Computed values

| Compound | System | Method | Remark | Result |
|---|---|---|---|---|
| clean a-InGaZnO$_4$ slab | surface Ga atom (bonded to 4 O, and to N of the adsorbate; 2.0 Å below the adsorbate-free surface's top heavy atom) beside intact adsorbed Hf(NMe2)4, coverage 0.86 per nm² | HSE06 ΔSCF on r²SCAN+rVV10 geometries | its lab check passed, but had no case like this; one small patch, and a learned potential made the glass; partly dissociated, with a bond stretched by over 18%; its calibration, in a metal, may not carry over | gallium 2p3/2 ionisation energy referred to the adsorbate-free surface's vacuum level after calibration against a single measured line 1123.22 eV |
| bare β-Ga2O3(010) | surface Ga atom (bonded to 3 O, and to C of the adsorbate; 0.1 Å below the adsorbate-free surface's top heavy atom) beside reacted hexafluoroacetylacetone (enol) (split into C5HF6O2 (on Ga and O) and H (on O)), coverage 0.73 per nm² | HSE06 ΔSCF on r²SCAN+rVV10 geometries | its lab check passed, but had no case like this; the surface is metastable, as it has a lower form; its calibration, in a metal, may not carry over; other products may be lower | gallium 2p3/2 ionisation energy referred to the adsorbate-free surface's vacuum level after calibration against a single measured line 1123.50 eV |
| bare GaN(10-10) | surface Ga atom (bonded to 4 N, and to Mo of the adsorbate; 1.2 Å below the adsorbate-free surface's top heavy atom) beside the adsorbed product of the step MoO2Cl2 → MoO2Cl* + Cl*, coverage 1.01 per nm² | HSE06 ΔSCF on r²SCAN+rVV10 geometries | its lab check passed, but had no case like this; its calibration, in a metal, may not carry over; the product may have lower forms | gallium 2p3/2 ionisation energy referred to the adsorbate-free surface's vacuum level after calibration against a single measured line 1122.08 eV |
| GaAs(100)-(2×2), ending in As-S pairs | - | HSE06 ΔSCF on r²SCAN+rVV10 geometries | its lab check passed, but had no case like this; its calibration, in a metal, may not carry over | E$_B$(Ga 2p3/2) (interior site ~6 Å deep, E$_{vac}$ = 0, calibrated to one experimental line) 1122.08 eV; E$_B$(As 3d5/2) (interior site ~6 Å deep, E$_{vac}$ = 0, calibrated to one experimental line) 46.12 eV |
| a-SiO$_2$ (4.1 OH/nm²) | Ga atom (bonded to 3 Cl, and to O of the surface) of intact adsorbed GaCl3, coverage 0.69 per nm² | PBEsol ΔSCF on r²SCAN+rVV10 geometries | its lab check passed, but had no case like this; one small patch, and a learned potential made the glass; the surface is metastable, as it has a lower form; its calibration, in a metal, may not carry over | gallium 2p3/2 ionisation energy referred to the adsorbate-free surface's vacuum level after calibration against a single measured line 1124.12 eV |
| Si(100)-(2×1), with one H on each dimer atom | Ga atom (bonded to H and 3 Cl) of intact adsorbed GaCl3, coverage 0.85 per nm² | HSE06 ΔSCF on r²SCAN+rVV10 geometries | its lab check passed, but had no case like this; its calibration, in a metal, may not carry over; at best metastable, as a reacted form is lower | gallium 2p3/2 ionisation energy referred to the adsorbate-free surface's vacuum level after calibration against a single measured line 1123.40 eV |